DFT results

Si diffusion along the Σ5 (001) twist grain boundary in fcc Al; r2SCAN (remark: this method missed its lab check); energy of Si in the substitutional position above its ground-state configuration there 0.00 eV; E(Si_Al + V_Al pair) − E(most stable Si state there) 0.48 eV; energy penalty for Si as an interstitial or interstitialcy relative to its most stable state there 0.84 eV
Si diffusion along the Σ11 (113)[1-10] symmetric tilt grain boundary in bcc Mo; PBEsol (remark: the same calculation in r2SCAN missed its lab check); energy of Si in the substitutional position above its ground-state configuration there 0.00 eV; E(Si_Mo + V_Mo pair) − E(most stable Si state there) 1.24 eV; energy penalty for Si as an interstitial or interstitialcy relative to its most stable state there 0.84 eV